Formula & System & Method & Remark & Lower-bound log₁₀ uptake-rate ratio, NiSi(010)/SiO$_{2}$, at 150 °C & Lower-bound log₁₀ uptake-rate ratio, NiSi(010)/SiO$_{2}$, at 250 °C & Upper end of the estimated range of log10 of the NiSi(010)-to-SiO$_{2}$ uptake rate ratio at 150 °C & Upper end of the estimated range of log10 of the NiSi(010)-to-SiO$_{2}$ uptake rate ratio at 250 °C \\
\hline
bare NiSi(010), in the setting Pnma, whose b is the shortest axis versus amorphous SiO2 with 4.1 OH per nm² & initial uptake of tricarbonyl(trimethylenemethane)ruthenium after the inhibitor (dimethylamino)trimethylsilane (100 Pa; a full layer wherever it stays), at 10 Pa precursor & transition-state theory on optB88-vdW//r²SCAN+rVV10 (no better than guessing on published processes) & r2SCAN+rVV10 missed its lab check on sticking probabilities; first steps on ideal surfaces, not a film's selectivity; one patch of a glass that a learned potential made; the limits are for a further step that takes 1 s or no time; the reference surface relaxed to a lower form; the slab has a lower form; this approach missed its lab check on selectivity; uptake on NiSi(010) may be too low; uptake on SiO2 is rough & 31.8 & 23.6 & 36.3 & 31.1 \\